F replacing O in zirconium orthosilicate (I41/amd, #141) was studied in HSE06 hybrid DFT (remark: the host may rearrange around F_O(-1)), where its magnetic moment (q = -1) equals 0 Bohr magnetons.

Within r2SCAN meta-GGA, a neutral missing Se atom in orthorhombic BaCu2Se2 (4c site (0.34, 0.25, 0.46), under Se-rich conditions) (remark: ends as Cu on Se's site beside a vacancy of Cu) is found to have an unrelaxed E_form of 4.33 eV and a ΔM_tot of 0.0 Bohr magnetons.

the PdZrF6 (01-12) surface (R-3, #148) (top layer F, then 2 F, from the bulk band edges) was studied in HSE06 hybrid DFT, where its electron affinity χ equals 5.16 eV.

the D019 La3Al (10-10) surface (top layer 2 La, then Al) was studied in r2SCAN meta-GGA, where its surface energy per unit area equals 0.79 J/m^2.